Relaxed structures from a DFT study of Co substituting for Si at the (112)[1-10] symmetric tilt grain boundary in C11b MoSi2

They can include metastable forms and reference structures, such as a clean host or a free molecule. Learned potentials proposed many of the starting structures, and made any amorphous part.

A slab (1 Co, 56 Mo and 111 Si atoms, net moment 1.8 μB), relaxed in r2SCAN with the first 20 atoms held:
168
Lattice="9.056 0 0 4.528 9.0347 0 0 0 40.27" pbc="T T F"
Si 5.659 2.78 17.809
Si 10.187 2.78 17.809
Si 5.659 7.297 17.809
Si 10.187 7.297 17.809
Si 3.395 4.061 18.023
Si 7.923 4.061 18.023
Si 7.923 8.578 18.023
Si 12.451 8.578 18.023
Mo 1.131 0.563 19.155
Mo 5.659 0.563 19.155
Mo 5.659 5.081 19.155
Mo 10.187 5.081 19.155
Si 3.395 4.065 20.284
Si 7.923 4.065 20.284
Si 7.923 8.582 20.284
Si 12.451 8.582 20.284
Si 5.659 2.782 20.499
Si 10.187 2.782 20.499
Si 5.659 7.3 20.499
Si 10.187 7.3 20.499
Si 3.529 2.269 6.349
Si 7.879 6.853 6.351
Co 2.175 0.514 6.54
Si 7.937 2.188 6.466
Si 3.385 6.645 6.467
Mo 10.196 2.78 7.287
Mo 5.705 2.866 7.294
Mo 5.619 7.298 7.279
Mo 10.184 7.322 7.276
Si 3.395 4.003 7.921
Si 7.958 4.005 7.934
Si 12.423 8.485 7.928
Si 8.056 8.503 8.005
Si 5.696 0.632 8.398
Si 10.191 5.126 8.417
Si 1.04 0.563 8.514
Si 5.674 5.112 8.457
Mo 3.402 1.736 9.163
Mo 7.934 1.733 9.19
Mo 3.387 6.243 9.196
Mo 7.925 6.261 9.188
Si 10.197 2.849 9.807
Si 5.651 2.851 9.8
Si 5.656 7.351 9.8
Si 10.194 7.367 9.799
Si 3.402 3.994 10.472
Si 7.922 3.997 10.475
Si 7.916 8.513 10.487
Si 12.443 8.506 10.477
Mo 1.129 0.599 11.131
Mo 5.657 0.606 11.126
Mo 5.662 5.115 11.138
Mo 10.187 5.116 11.125
Si 3.392 1.728 11.752
Si 7.92 1.727 11.762
Si 3.395 6.24 11.764
Si 7.924 6.243 11.758
Si 5.659 2.869 12.447
Si 10.186 2.868 12.45
Si 10.186 7.387 12.447
Si 5.658 7.383 12.451
Mo 3.393 3.997 13.071
Mo 7.925 3.997 13.073
Mo 7.922 8.516 13.072
Mo 12.451 8.514 13.072
Si 1.13 0.596 13.734
Si 5.659 0.599 13.726
Si 5.659 5.113 13.733
Si 10.187 5.115 13.729
Si 3.395 1.743 14.41
Si 7.922 1.743 14.412
Si 3.395 6.26 14.412
Si 7.923 6.261 14.411
Mo 5.659 2.866 15.062
Mo 10.187 2.866 15.063
Mo 5.659 7.384 15.064
Mo 10.187 7.384 15.061
Si 3.394 4.001 15.598
Si 7.923 4.002 15.598
Si 7.923 8.519 15.599
Si 12.45 8.519 15.599
Si 1.131 0.605 16.404
Si 5.659 0.604 16.402
Si 5.659 5.121 16.404
Si 10.187 5.122 16.402
Mo 3.395 1.739 16.953
Mo 7.923 1.739 16.954
Mo 3.395 6.256 16.954
Mo 7.923 6.256 16.954
Mo 3.395 1.741 21.354
Mo 7.923 1.741 21.354
Mo 3.395 6.259 21.354
Mo 7.923 6.259 21.354
Si 1.131 0.607 21.904
Si 5.659 0.607 21.904
Si 5.659 5.124 21.904
Si 10.187 5.124 21.904
Si 3.395 4.004 22.709
Si 7.923 4.004 22.709
Si 7.923 8.521 22.71
Si 12.451 8.521 22.71
Mo 5.659 2.868 23.244
Mo 10.187 2.868 23.243
Mo 5.659 7.386 23.243
Mo 10.187 7.386 23.243
Si 3.395 1.748 23.897
Si 7.923 1.748 23.897
Si 3.395 6.265 23.897
Si 7.923 6.265 23.897
Si 1.131 0.6 24.575
Si 5.659 0.6 24.573
Si 5.659 5.118 24.573
Si 10.187 5.118 24.574
Mo 3.395 4.001 25.236
Mo 7.922 4.001 25.236
Mo 7.923 8.517 25.237
Mo 12.451 8.517 25.237
Si 5.659 2.878 25.861
Si 10.187 2.877 25.859
Si 5.659 7.395 25.864
Si 10.187 7.394 25.861
Si 3.395 1.73 26.545
Si 7.923 1.73 26.545
Si 3.396 6.247 26.547
Si 7.922 6.247 26.547
Mo 1.131 0.61 27.172
Mo 5.659 0.608 27.174
Mo 5.659 5.127 27.172
Mo 10.187 5.128 27.173
Si 3.395 4.004 27.84
Si 7.922 4.004 27.84
Si 7.921 8.519 27.839
Si 12.453 8.519 27.839
Si 5.659 2.856 28.502
Si 10.187 2.853 28.492
Si 5.659 7.376 28.518
Si 10.187 7.369 28.502
Mo 3.399 1.733 29.132
Mo 7.919 1.733 29.132
Mo 3.392 6.249 29.139
Mo 7.925 6.249 29.139
Si 1.131 0.618 29.819
Si 5.659 0.604 29.789
Si 5.659 5.122 29.788
Si 10.187 5.127 29.8
Si 3.395 3.982 30.468
Si 7.923 3.982 30.468
Si 7.921 8.498 30.465
Si 12.453 8.499 30.465
Mo 5.659 2.865 31.077
Mo 10.187 2.865 31.052
Mo 5.659 7.39 31.051
Mo 10.187 7.375 31.077
Si 3.364 1.724 31.835
Si 7.954 1.724 31.835
Si 3.406 6.258 31.848
Si 7.912 6.258 31.847
Si 5.659 0.594 32.315
Si 5.659 5.136 32.336
Si 1.131 0.548 32.411
Si 10.187 5.109 32.367
Mo 3.386 3.929 32.973
Mo 7.931 3.929 32.973
Mo 7.941 8.493 32.959
Mo 12.432 8.494 32.959
Si 10.186 3.083 33.667
Si 10.187 7.754 33.742
Si 5.659 3.28 33.766

A slab (56 Mo and 112 Si atoms), relaxed in r2SCAN with the first 20 atoms held:
168
Lattice="9.056 0 0 4.528 9.0347 0 0 0 40.27" pbc="T T F"
Si 5.659 2.78 17.809
Si 10.187 2.78 17.809
Si 5.659 7.297 17.809
Si 10.187 7.297 17.809
Si 3.395 4.061 18.023
Si 7.923 4.061 18.023
Si 7.923 8.578 18.023
Si 12.451 8.578 18.023
Mo 1.131 0.563 19.155
Mo 5.659 0.563 19.155
Mo 5.659 5.081 19.155
Mo 10.187 5.081 19.155
Si 3.395 4.065 20.284
Si 7.923 4.065 20.284
Si 7.923 8.582 20.284
Si 12.451 8.582 20.284
Si 5.659 2.782 20.499
Si 10.187 2.782 20.499
Si 5.659 7.3 20.499
Si 10.187 7.3 20.499
Si 3.397 2.135 6.499
Si 7.924 2.136 6.498
Si 3.396 6.655 6.498
Si 7.924 6.655 6.499
Mo 5.661 2.808 7.292
Mo 10.189 2.806 7.291
Mo 5.66 7.325 7.292
Mo 10.188 7.325 7.292
Si 3.397 3.992 7.929
Si 7.926 3.991 7.931
Si 7.923 8.51 7.93
Si 12.453 8.509 7.931
Si 1.133 0.596 8.427
Si 5.661 0.596 8.424
Si 5.662 5.114 8.425
Si 10.188 5.113 8.424
Mo 3.397 1.73 9.19
Mo 7.925 1.73 9.19
Mo 3.397 6.247 9.19
Mo 7.925 6.248 9.191
Si 5.661 2.845 9.805
Si 10.189 2.845 9.804
Si 5.661 7.362 9.805
Si 10.189 7.362 9.805
Si 3.397 3.993 10.47
Si 7.925 3.992 10.47
Si 7.925 8.51 10.47
Si 12.453 8.51 10.47
Mo 1.133 0.6 11.131
Mo 5.661 0.6 11.131
Mo 5.661 5.117 11.131
Mo 10.189 5.117 11.131
Si 3.397 1.724 11.763
Si 7.925 1.724 11.763
Si 3.397 6.241 11.763
Si 7.925 6.241 11.763
Si 5.66 2.867 12.448
Si 10.189 2.867 12.448
Si 5.661 7.385 12.448
Si 10.189 7.384 12.448
Mo 3.396 3.996 13.073
Mo 7.924 3.996 13.073
Mo 7.924 8.514 13.073
Mo 12.453 8.514 13.073
Si 1.132 0.597 13.729
Si 5.66 0.597 13.729
Si 5.66 5.115 13.729
Si 10.188 5.115 13.729
Si 3.396 1.742 14.412
Si 7.924 1.743 14.412
Si 3.396 6.26 14.412
Si 7.924 6.26 14.412
Mo 5.66 2.866 15.064
Mo 10.187 2.866 15.064
Mo 5.659 7.383 15.064
Mo 10.187 7.383 15.064
Si 3.395 4.001 15.598
Si 7.923 4.001 15.598
Si 7.923 8.518 15.598
Si 12.451 8.518 15.598
Si 1.131 0.604 16.402
Si 5.659 0.604 16.402
Si 5.659 5.122 16.402
Si 10.187 5.122 16.402
Mo 3.395 1.738 16.955
Mo 7.923 1.738 16.955
Mo 3.395 6.256 16.955
Mo 7.923 6.256 16.955
Mo 3.395 1.741 21.354
Mo 7.923 1.741 21.354
Mo 3.395 6.259 21.355
Mo 7.923 6.259 21.355
Si 1.131 0.607 21.903
Si 5.659 0.607 21.903
Si 5.659 5.125 21.902
Si 10.187 5.125 21.902
Si 3.395 4.004 22.709
Si 7.923 4.004 22.709
Si 7.923 8.522 22.709
Si 12.451 8.522 22.709
Mo 5.659 2.869 23.245
Mo 10.187 2.869 23.245
Mo 5.659 7.387 23.245
Mo 10.187 7.386 23.245
Si 3.395 1.749 23.896
Si 7.923 1.749 23.896
Si 3.395 6.266 23.896
Si 7.923 6.266 23.896
Si 1.131 0.601 24.573
Si 5.659 0.6 24.573
Si 5.659 5.118 24.573
Si 10.187 5.118 24.573
Mo 3.395 4.002 25.238
Mo 7.923 4.002 25.238
Mo 7.923 8.519 25.238
Mo 12.451 8.519 25.238
Si 5.659 2.878 25.86
Si 10.187 2.878 25.86
Si 5.659 7.396 25.86
Si 10.187 7.396 25.86
Si 3.395 1.731 26.545
Si 7.923 1.731 26.545
Si 3.395 6.248 26.545
Si 7.923 6.248 26.545
Mo 1.131 0.611 27.175
Mo 5.659 0.611 27.175
Mo 5.659 5.129 27.175
Mo 10.187 5.128 27.175
Si 3.395 4.004 27.838
Si 7.923 4.004 27.838
Si 7.923 8.521 27.838
Si 12.451 8.521 27.838
Si 5.659 2.856 28.501
Si 10.187 2.856 28.501
Si 5.659 7.373 28.502
Si 10.187 7.373 28.501
Mo 3.395 1.734 29.139
Mo 7.923 1.734 29.139
Mo 3.395 6.252 29.139
Mo 7.923 6.252 29.139
Si 1.131 0.609 29.79
Si 5.659 0.608 29.789
Si 5.659 5.126 29.79
Si 10.187 5.125 29.79
Si 3.395 3.98 30.467
Si 7.923 3.98 30.467
Si 7.923 8.497 30.467
Si 12.451 8.497 30.467
Mo 5.659 2.865 31.074
Mo 10.187 2.865 31.074
Mo 5.659 7.383 31.075
Mo 10.187 7.382 31.075
Si 3.396 1.732 31.844
Si 7.922 1.732 31.844
Si 3.395 6.25 31.847
Si 7.923 6.25 31.847
Si 1.131 0.61 32.332
Si 5.659 0.608 32.332
Si 5.659 5.126 32.333
Si 10.187 5.125 32.332
Mo 3.395 3.943 32.977
Mo 7.923 3.943 32.977
Mo 7.923 8.463 32.977
Mo 12.451 8.463 32.977
Si 5.659 3.274 33.77
Si 10.187 3.275 33.772
Si 5.659 7.794 33.77
Si 10.187 7.794 33.772
